Simulation summary

r2SCAN meta-GGA gives CeNdN₂ [#166] a nearest neighbours (Ce–N) of 2.51 Å and a nearest neighbours (Nd–N) of 2.59 Å.

r2SCAN+rVV10 gives Ca₃P [#62] a nearest neighbours (Ca–P) of 2.90 Å.

r2SCAN+rVV10 gives C₁₂H₂₄MgO₂ [#2] a nearest neighbours (H–C) of 1.09 Å, a nearest neighbours (C–O) of 1.44 Å and a nearest neighbours (Mg–O) of 2.09 Å.

r2SCAN meta-GGA gives YPd₄ [#87] a nearest neighbours (Pd–Pd) of 2.74 Å and a nearest neighbours (Y–Pd) of 2.89 Å.

r2SCAN meta-GGA predicts that Li₂CrOsO₆ [#14] has a nearest neighbours (Os–O) of 1.88 Å, a nearest neighbours (Cr–O) of 1.92 Å and a nearest neighbours (Li–O) of 1.97 Å.

r2SCAN meta-GGA predicts that Cs₂NaFeH₆ [#164] has a nearest neighbours (Fe–H) of 1.62 Å, a nearest neighbours (Na–H) of 2.24 Å and a nearest neighbours (Cs–H) of 3.08 Å.

r2SCAN meta-GGA predicts that Ta₂Ru₃Ga [#123] has a nearest neighbours (Ru–Ga) of 2.67 Å and a nearest neighbours (Ta–Ru) of 2.68 Å.

r2SCAN+rVV10 predicts that Tl2CdI2Cl2 [I4/mmm] has a nearest neighbours (Cd–Cl) of 2.58 Å, a nearest neighbours (Cd–I) of 2.95 Å and a nearest neighbours (Tl–Cl) of 3.44 Å.

r2SCAN+U predicts that Ba₂NiTcO₆ [#166] has a nearest neighbours (Tc–O) of 1.91 Å, a nearest neighbours (Ni–O) of 2.01 Å and a nearest neighbours (Ba–O) of 2.84 Å.

r2SCAN meta-GGA gives PtCu2Zn4 [I4/mmm] a nearest neighbours (Cu–Zn) of 2.59 Å and a nearest neighbours (Pt–Zn) of 2.59 Å.

r2SCAN meta-GGA predicts that LiMgInF₆ [#102] has a nearest neighbours (Mg–F) of 1.98 Å, a nearest neighbours (Li–F) of 2.04 Å and a nearest neighbours (In–F) of 2.07 Å.

r2SCAN+rVV10 gives C14H12O5 [P-1] a nearest neighbours (C–H) of 1.08 Å, a nearest neighbours (C–O) of 1.21 Å and a nearest neighbours (C–C) of 1.36 Å.

r2SCAN meta-GGA predicts that HfFe2B2 [I4/mmm] has a nearest neighbours (B–B) of 1.77 Å, a nearest neighbours (Fe–B) of 2.20 Å and a nearest neighbours (Hf–B) of 2.54 Å.

r2SCAN meta-GGA gives ZrNiRhGa [#119] a nearest neighbours (Ni–Ga) of 2.72 Å, a nearest neighbours (Zr–Ni) of 2.72 Å and a nearest neighbours (Zr–Rh) of 2.72 Å.

r2SCAN meta-GGA predicts that V₆Cr₂Al [#12] has a nearest neighbours (V–V) of 2.49 Å, a nearest neighbours (V–Cr) of 2.51 Å and a nearest neighbours (V–Al) of 2.63 Å.

r2SCAN meta-GGA predicts that Zr₂VPdN [#123] has a nearest neighbours (V–N) of 1.97 Å, a nearest neighbours (Zr–N) of 2.23 Å and a nearest neighbours (Zr–Pd) of 2.98 Å.